Calculated properties

Crystal; Case; Functional; Remark; Ionisation energy [eV]
Sn2CO2; sheet, +6% biaxial strain in its plane; PBE; -; 6.83
MoSSe; ultrathin sheet; LDA; doubtful; 6.25
SnSe; sheet; HSE06@PBE; -; 4.31
WSSe; sheet, +1.5% biaxial strain in its plane; PBEsol; doubtful; 5.14
SnPtSe₄; ultrathin sheet, uniaxially strained in-plane by +2.4%, normal to a shortest lattice vector, remaining dimensions unchanged; r2SCAN; -; 5.84
Hf₂Se₃S; ultrathin sheet, ε = +1.6% along the shortest lattice translation, zero transverse strain; PBE0@PBE; -; 6.43
Mo2S3Se; sheet; LDA; doubtful; 5.79
LaLuGeI₂; ultrathin sheet; PBE; doubtful; 4.63
Ge₂SeTe; ultrathin sheet, strained +1% along both in-plane axes; r2SCAN; -; 4.46
Sn₂SSe; ultrathin sheet; PBE; -; 4.25
PbS; ultrathin sheet; HSE06@PBE; -; 4.60
SnSSe; ultrathin sheet; rSCAN; doubtful; 6.33
CoCrCl₆; ultrathin sheet, with the lattice vectors of TiCrCl₆; PBEsol; -; 6.53
WMoSe₄; ultrathin sheet; PBEsol; -; 5.24
AlGa5Se6; sheet, +0.75% biaxial strain in its plane; PBEsol; doubtful; 5.76
GeSe; ultrathin sheet, strained -1% along both in-plane axes; LDA; -; 4.21
WS₂; ultrathin sheet; HSE06@PBE; -; 5.91
W₂Se₃Te; ultrathin sheet; r2SCAN; doubtful; 5.37
SnGePCl; sheet, +2.25% biaxial strain in its plane; PBE; -; 5.57
Mo2SSe3; sheet; r2SCAN; doubtful; 5.85
Ga₂TeSe; ultrathin sheet; PBE; doubtful; 5.59
SnGeSe₂; ultrathin sheet, strained +2.4% along both in-plane axes; HSE06; doubtful; 5.37
As₂Se₃; ultrathin sheet; PBEsol; -; 5.30
MgZnCl₄; ultrathin sheet; PW91; -; 8.02